Simulation summary

crystal & space group & case & functional & result \\
\hline
NiAg2Zn5 & Amm2 & - & LDA & density 9.32 g/cm³; states at Fermi level 0.33 per eV per atom \\
trigonal SrRu2O6 & P-31m & - & r²SCAN & density 5.17 g/cm³; energy above competing phases -48 meV/atom; cohesive energy 5.16 eV/atom \\
Zr3InC2 MAX phase & - & - & r²SCAN & density 6.86 g/cm³; energy above competing phases -14 meV/atom; cohesive energy 6.70 eV/atom; states at Fermi level 0.25 per eV per atom \\
BaGeSe2 & Pbcm & - & r²SCAN & density 4.78 g/cm³; energy above competing phases 117 meV/atom; cohesive energy 4.02 eV/atom \\
orthorhombic ScZrSi3Cl & Cmcm & - & r²SCAN & density 3.96 g/cm³; energy above competing phases 59 meV/atom; cohesive energy 5.18 eV/atom; states at Fermi level 0.20 per eV per atom \\
trigonal CuScHf2N4 & P-3m1 & - & r²SCAN & density 8.67 g/cm³; energy above competing phases 26 meV/atom; cohesive energy 6.59 eV/atom \\
rhombohedral Tl3Hg2Nb3O14 & R-3m & - & r²SCAN & density 8.61 g/cm³; cohesive energy 4.73 eV/atom \\
monoclinic Ni3(Se2O7)(SeO4)2 & C2/m & - & r²SCAN+U+rVV10 & density 4.43 g/cm³; energy above competing phases 28 meV/atom \\
cubic Be4Al6O12S & I-43m & - & r²SCAN & density 2.76 g/cm³; energy above competing phases 151 meV/atom; cohesive energy 6.12 eV/atom \\
Ca3O(CO4) & Cmcm & - & r²SCAN & density 3.44 g/cm³; cohesive energy 5.77 eV/atom \\
cubic ZnFe3N4 & P-43m & - & r²SCAN & density 5.48 g/cm³; energy above competing phases 68 meV/atom; cohesive energy 4.38 eV/atom; states at Fermi level 0.34 per eV per atom \\
orthorhombic Hf3NiPt2InSnSb & Imm2 & - & GGA-PBEsol & density 12.25 g/cm³; energy above competing phases 46 meV/atom \\
monoclinic Ca3WO6 & P2_1/c & - & r²SCAN+rVV10 & density 5.23 g/cm³; energy above competing phases -54 meV/atom; cohesive energy 6.31 eV/atom \\
rhombohedral MgTiGa2B3 & R-3m & - & r²SCAN & density 4.84 g/cm³; cohesive energy 4.86 eV/atom; states at Fermi level 0.225 per eV per atom \\
rhombohedral Ti2AsSe2 & R-3m & - & r²SCAN & density 5.25 g/cm³; energy above competing phases 28 meV/atom; cohesive energy 4.63 eV/atom; states at Fermi level 0.51 per eV per atom \\
orthorhombic Be2PoTe & Pmc2_1 & - & r²SCAN+rVV10 & density 6.23 g/cm³; energy above competing phases 9 meV/atom; cohesive energy 3.46 eV/atom \\
tetragonal Hf2TiSi2 & P4/mbm & - & r²SCAN & density 8.92 g/cm³; energy above competing phases 29 meV/atom; cohesive energy 6.19 eV/atom; states at Fermi level 0.37 per eV per atom \\
TaAu2 & P6222 & - & GGA-PBEsol & density 18.50 g/cm³; energy above competing phases 123 meV/atom; states at Fermi level 0.83 per eV per atom \\
rhombohedral Pb3Bi4Te6 & R-3m & - & r²SCAN+rVV10 & density 8.23 g/cm³; energy above competing phases 8 meV/atom; cohesive energy 2.98 eV/atom; states at Fermi level 0.02 per eV per atom \\
CaGe2 & P63mc & - & r²SCAN & density 4.37 g/cm³; energy above competing phases -43 meV/atom; cohesive energy 3.84 eV/atom; states at Fermi level 0.09 per eV per atom \\
cubic ZrGe & Fm-3m & no spin & r²SCAN & density 6.65 g/cm³; cohesive energy 5.63 eV/atom; states at Fermi level 0.20 per eV per atom \\
hexagonal WSi2N4 & P6_3/mmc & - & r²SCAN+rVV10 & density 6.87 g/cm³; energy above competing phases 27 meV/atom; cohesive energy 6.46 eV/atom \\
orthorhombic PtZn3 & Pmmn & - & r²SCAN & density 11.58 g/cm³; energy above competing phases 16 meV/atom; cohesive energy 2.95 eV/atom; states at Fermi level 0.27 per eV per atom \\
cubic Ru2ZrAl & Fm-3m & - & r²SCAN & density 8.69 g/cm³; energy above competing phases 3 meV/atom; cohesive energy 6.21 eV/atom; states at Fermi level 0.82 per eV per atom \\